First-principles data

Calculations on Zr₆GeAs₃P₂ (C2/m, #12) with r2SCAN yield a DOS at the Fermi level of 0.40 per eV per atom.
With r2SCAN, we obtain for CaGdNi₂Al₄ (Amm2, #38) a DOS at the Fermi level of 0.48 per eV per atom.